Computed values

## O vacancy with added NH near the interface of nitrided SiO2 on the polar faces of 4H-SiC, 0.9 Å into the amorphous SiO2 from interface 1, the Si face, (0001), of 4H-SiC against nitrided SiO2
HSE06 results
remark: one site in one model; shallow levels aren't counted; the passivant doesn't stay bonded at the defect; includes a wider rearrangement of the stack; its rebonding leaves an atom further out short of a bond
q(EF = E_VBM), 4H-SiC: 2 e
stable defect charge in the n-type limit (EF = E_CBM) of 4H-SiC: 0.00 e